Computed values

GFN1-xTB (tight binding) gives Al5P3As2 [R3m] a V/N of 21.5 A^3/atom.

DFT-PBEsol predicts that reidite (ZrSiO4) [I4_1/a] (5 GPa) has a frequency of the lowest Γ-point optical mode (negative values denote imaginary frequencies) of 202.1 cm-1, an ε∞ (isotropic average) of 4.581, an isotropically averaged refractive index n(λ → ∞) of 2.140 and a birefringence n∥ − n⊥ relative to the optic axis of -0.009. In experiments on ZrSiO4 (phase not stated) at ambient pressure, the electronic permittivity is 3.8 (from refractive index squared). In experiments on ZrSiO4 (zircon, I41/amd) at ambient pressure, the refractive index is 1.92 (at 589 nm, 293 K) and the size of the birefringence is 0.062 (at 589 nm, hyacinth variety).